First-principles data

Li2CuF4 in P4122, tetragonal | r2SCAN | volume 10.3 Å³ per atom
LiErO2 in P21/c | r2SCAN (remark: 4f levels left out) | slope of E_g versus pressure 66.6 meV/GPa | computed bandgap volume deformation potential α_V -7.07 eV | computed direct band gap deformation potential ∂E_g,dir/∂ln V -6.96 eV | K 106 GPa
Hf2MnCo in Fm-3m | r2SCAN | Re(ε) at 633 nm 5.7 | Im(ε) at 633 nm 19
RbPb2YF8 in Pmmm | r²SCAN shifted to the HSE06 gap + SOC | n(0) 1.67 | clamped-ion dielectric permittivity ε(∞) 2.79 | RI at 589 nm 1.69 | long-wavelength refractive-index anisotropy 0.019 | birefringence at 589 nm 0.020 | V_d 40
K4MgF6 in R-3c, rhombohedral | HSE06 | computed lowest direct bandgap 8.34 eV | computed electronic band gap E_g with SOC included 8.33 eV
AgAu2PS4 in I222, orthorhombic | r²SCAN+rVV10 | E_above_hull 40 meV per atom | E_coh 3.47 eV atom⁻¹ | D_calc 6.40 g/cm3 | energy of formation including the spin-orbit interaction -0.125 eV atom⁻¹
RbPbPrBr6 in P-31c, trigonal | r²SCAN+rVV10 | shortest Pr–Br bond length 2.92 angstrom | shortest Pb–Br bond length 3.02 angstrom | shortest Rb–Br bond length 3.38 angstrom
Cs7Cd3Br13 in I4/mcm, tetragonal | r²SCAN+rVV10 | electron density-of-states effective mass 0.45 mₑ | conduction-band effective DOS at 300 K 7.6e+18 cm⁻³ | energy distance from the lowest conduction band to the next 0.51 eV | hole effective mass m_h* 6.3 mₑ | hole DOS effective mass 8.7 mₑ | N_v at 300 K 6.5e+20 cm⁻³
Ca4Ga3Sn in Pmm2 | r2SCAN | computed electronic band gap E_g with SOC included 0.00 eV
YMgIrPd in F-43m, cubic | r2SCAN | Re(ε) at 633 nm -10 | Im(ε) at 633 nm 11
K2CoCr4O14·2H2O in P-1 | r²SCAN+U | hole effective mass m_h* at 7° from the b* axis 36 mₑ
SrIn(BF4)F2 in P1, triclinic | r²SCAN+rVV10 | fluorine 2p occupation number per atom 5.6 | DOS-weighted average of E − E_VBM over occupied F 2p states -4.89 eV
Sc2NiAgC in P4/mmm | r2SCAN | volume 15.4 Å³ per atom
Rb2ReBr4F2 in C2/m | r²SCAN+rVV10 | net magnetization 0.00 μ_B/atom
Y3Co8Ga in R3m, rhombohedral | r2SCAN | ħω_p 2.39 eV | Fermi velocity v_F (rms) 1.90 ×10⁵ m/s | resistivity–mean free path product (ρλ) 19.8 ×10⁻¹⁶ Ω m² | minimum plasma frequency 2.20 eV | ħω_p (max) 2.73 eV | resistivity–mean free path product along the best axis 18.7 ×10⁻¹⁶ Ω m²
Na3Mn3CrS8 in R-3m, rhombohedral | r2SCAN | net magnetization 0.93 μ_B/atom